DFT results

Q: What does r2SCAN+rVV10//rev-vdW-DF2 give for PF3 on Al/Ru-terminated RuAl(110) (remark: the same calculation in rev-vdW-DF2 missed its lab check on binding energies; the slab's lower magnetic state isn't used)?
A: The harmonic free energy of adsorption at 10 Pa and 200 °C is -1.15 eV, the harmonic free energy of adsorption at 10 Pa and 300 °C is -0.90 eV and the harmonic free energy of adsorption at 10 Pa and 400 °C is -0.65 eV.

Task: estimate the RPBE//rev-vdW-DF2 result for CoF2 on Co/Si-terminated CoSi2(110) (remark: the same calculation in rev-vdW-DF2 missed its lab check on binding energies; some starts fell apart, so it may be short-lived).
Answer: harmonic free energy of adsorption at 10 Pa and 200 °C -0.45 eV, harmonic free energy of adsorption at 10 Pa and 300 °C -0.18 eV and harmonic free energy of adsorption at 10 Pa and 400 °C 0.08 eV

Q: What does r2SCAN+rVV10//rev-vdW-DF2 give for CH3CH2CH3 on Si/Ti-terminated Ti5Si3(0001) (remark: the same calculation in rev-vdW-DF2 missed its lab check on binding energies; run without spin, with rev-vdW-DF2's change with spin added; the program warned about an electronic state)?
A: The harmonic free energy of adsorption at 10 Pa and 200 °C is 0.65 eV, the harmonic free energy of adsorption at 10 Pa and 300 °C is 0.89 eV and the harmonic free energy of adsorption at 10 Pa and 400 °C is 1.12 eV.

Q: What does optB88-vdW//rev-vdW-DF2 give for SiF3N(CH3)2* on Si-terminated Mo5Si3(110) (remark: the same calculation in rev-vdW-DF2 missed its lab check on binding energies)?
A: The harmonic free energy of adsorption at 10 Pa and 200 °C is 0.65 eV, the harmonic free energy of adsorption at 10 Pa and 300 °C is 0.89 eV and the harmonic free energy of adsorption at 10 Pa and 400 °C is 1.14 eV.

Task: estimate the optB88-vdW//rev-vdW-DF2 result for Ir(CH2CHCH2)(CO)3 on Ir(100) (remark: the same calculation in rev-vdW-DF2 missed its lab check on binding energies).
Answer: harmonic free energy of adsorption at 10 Pa and 200 °C -3.44 eV, harmonic free energy of adsorption at 10 Pa and 300 °C -3.12 eV and harmonic free energy of adsorption at 10 Pa and 400 °C -2.80 eV

Q: What does r2SCAN+rVV10//rev-vdW-DF2 give for adsorbed cyclopentadiene on the Al-terminated (100) facet of NiAl (remark: the same calculation in rev-vdW-DF2 missed its lab check on binding energies)?
A: The harmonic free energy of adsorption at 10 Pa and 200 °C is -1.41 eV, the harmonic free energy of adsorption at 10 Pa and 300 °C is -1.12 eV and the harmonic free energy of adsorption at 10 Pa and 400 °C is -0.83 eV.

Task: estimate the RPBE//rev-vdW-DF2 result for AlCl* on Al-terminated Ni2Al3(10-11) (remark: the same calculation in rev-vdW-DF2 missed its lab check on binding energies).
Answer: harmonic free energy of adsorption at 10 Pa and 200 °C -0.94 eV, harmonic free energy of adsorption at 10 Pa and 300 °C -0.70 eV and harmonic free energy of adsorption at 10 Pa and 400 °C -0.47 eV

Task: estimate the rev-vdW-DF2 result for AlH2(dmap) adsorbed on Al/Cu-terminated θ-CuAl2(101) (dmap: 1-dimethylamino-2-propoxide) (remark: this method missed its lab check on binding energies; a bond is so stretched that an adsorbate may be little more than its pieces).
Answer: harmonic free energy of adsorption at 10 Pa and 200 °C -0.35 eV, harmonic free energy of adsorption at 10 Pa and 300 °C -0.06 eV and harmonic free energy of adsorption at 10 Pa and 400 °C 0.22 eV

Task: estimate the optB88-vdW//rev-vdW-DF2 result for Al-terminated D0₂₃-ZrAl3(110) with adsorbed Al(N(CH3)2)2Cl (remark: the same calculation in rev-vdW-DF2 missed its lab check on binding energies).
Answer: harmonic free energy of adsorption at 10 Pa and 200 °C -1.44 eV, harmonic free energy of adsorption at 10 Pa and 300 °C -1.12 eV and harmonic free energy of adsorption at 10 Pa and 400 °C -0.81 eV

Q: What does r2SCAN+rVV10//rev-vdW-DF2 give for CH3CH(CH3)OH on Pt(111) (remark: the same calculation in rev-vdW-DF2 missed its lab check on binding energies)?
A: The harmonic free energy of adsorption at 10 Pa and 200 °C is 0.27 eV, the harmonic free energy of adsorption at 10 Pa and 300 °C is 0.52 eV and the harmonic free energy of adsorption at 10 Pa and 400 °C is 0.76 eV.

Task: estimate the optB88-vdW//rev-vdW-DF2 result for SiCl3F on a NiSi(010) surface terminated by both Ni and Si atoms (indexed with b < a < c) (remark: the same calculation in rev-vdW-DF2 missed its lab check on binding energies).
Answer: harmonic free energy of adsorption at 10 Pa and 200 °C 0.72 eV, harmonic free energy of adsorption at 10 Pa and 300 °C 0.96 eV and harmonic free energy of adsorption at 10 Pa and 400 °C 1.19 eV

Task: estimate the r2SCAN+rVV10//rev-vdW-DF2 result for TiF3 adsorbed on Si/Ti-terminated C54-TiSi2(131) (axes a < b < c) (remark: the same calculation in rev-vdW-DF2 missed its lab check on binding energies).
Answer: harmonic free energy of adsorption at 10 Pa and 200 °C -2.78 eV, harmonic free energy of adsorption at 10 Pa and 300 °C -2.51 eV and harmonic free energy of adsorption at 10 Pa and 400 °C -2.24 eV